First-principles data

Task: estimate the r²SCANh result for PtZn3Cd8Te12 [P1].
Answer: magnetization M 0.00 Bohr magnetons per atom